Li2PdSb (F-43m) was studied in anisotropic Eliashberg theory in r2SCAN, where its anisotropic Eliashberg Tc (r2SCAN) equals 0.4 K.